First-principles data

solid solution of 10 mol% BP in BAs, Be-doped at a level of 10^18.92 cm⁻³, grown under hydrogen (10^−3 bar, 900 °C, anion share 0.5) and thermally annealed at 575 °C | VASP (PBEsol with hybrid band edges) (remark: in holes, at the solubility limit) | doping limit in cm⁻³ (log10): 19.13
Al-doped 4H-SiC (10^17 cm⁻³) grown at 2175 °C with an anion share of 1 | VASP (PBEsol with hybrid band edges) (remark: in holes, at the solubility limit) | doping limit in cm⁻³ (log10): 17.98
BP containing 10^18.95 Be atoms/cm³, grown at 1100 °C and anion richness 0.35 (0 = anion-poor, 1 = anion-rich) | Our DFT code (r2SCAN) (remark: in holes, at the solubility limit) | doping limit in cm⁻³ (log10): 19.35
Ge:Ga (N_Ga = 10^20.37 cm⁻³, T_growth = 900 °C) | Our DFT code (r2SCAN) (remark: in holes, at the solubility limit) | doping limit in cm⁻³ (log10): 20.94
WS2 containing 10^19.3 Ta atoms/cm³, grown at 900 °C and anion richness 0 (0 = anion-poor, 1 = anion-rich) | HSE06 defect energies with mass action (remark: in holes, at the solubility limit) | doping limit in cm⁻³ (log10): 20.61
BAs, doped with 10^19 cm⁻³ Be, grown at 900 °C with anion share 0.7 | Our DFT code (r2SCAN) (remark: in holes, at the solubility limit) | doping limit in cm⁻³ (log10): 19.52
GaSe containing 10^17.4 Cd atoms/cm³, grown at 750 °C and anion richness 1 (0 = anion-poor, 1 = anion-rich) | VASP (PBEsol) (remark: in holes, at the solubility limit) | doping limit in cm⁻³ (log10): 17.78
GaAs containing 10^18.45 Be atoms/cm³, grown at 830 °C and anion richness 0.33 (0 = anion-poor, 1 = anion-rich) | HSE (33% exact exchange) defect energies in mass action (remark: in holes, at the solubility limit) | doping limit in cm⁻³ (log10): 19.63
AlAs co-doped with 10^17.2 cm⁻³ Be and 10^19.1 cm⁻³ Te and grown at 900 °C with an anion share of 0.1 | VASP (PBEsol) (remark: in holes, at the solubility limit) | doping limit in cm⁻³ (log10): 19.05
silicon–germanium with 10% germanium content, doped with gallium to 10^15.5 atoms/cm³ and antimony to 10^16 atoms/cm³ and annealed at 300 °C following growth at 900 °C in a hydrogen ambient of 10^−1 bar | VASP (PBEsol with hybrid band edges) (remark: in holes, at the solubility limit) | doping limit in cm⁻³ (log10): 19.64
Si with 28% Ge, doped with 10^19.45 cm⁻³ Ga, grown at 900 °C | VASP (PBEsol with hybrid band edges) (remark: in holes, at the solubility limit) | doping limit in cm⁻³ (log10): 19.92
MoS2, doped with 10^15.3 cm⁻³ Nb, grown at 675 °C with anion share 0.6 and 10^−0.5 bar of hydrogen, annealed at 650 °C | VASP (PBEsol with hybrid band edges) (remark: hydrogen from H2 or its compound with the anion, whichever gives it the lower chemical potential; in holes, at the solubility limit) | doping limit in cm⁻³ (log10): 19.23
10^20.2 cm⁻³ Zn-doped CuGaSe2 from growth at 800 °C, Cu share 1 and anion share 1 | HSE with 33% exact exchange (remark: in holes, at the solubility limit) | doping limit in cm⁻³ (log10): 19.85
WSe2 containing 10^20.4 Nb atoms/cm³, grown at 1000 °C and anion richness 0.85 (0 = anion-poor, 1 = anion-rich) | VASP (PBEsol with hybrid band edges) (remark: in holes, at the solubility limit) | doping limit in cm⁻³ (log10): 20.62
GaAs containing 10^19.15 Zn atoms/cm³, grown at 600 °C and anion richness 0.7 (0 = anion-poor, 1 = anion-rich) | VASP (PBEsol with hybrid band edges) (remark: in holes, at the solubility limit) | doping limit in cm⁻³ (log10): 19.71
CuScO2, doped with 10^19.85 cm⁻³ Mg, grown at 835 °C with anion share 0 and copper share 0 | VASP (PBEsol with hybrid band edges) (remark: in holes, at the solubility limit) | doping limit in cm⁻³ (log10): 18.54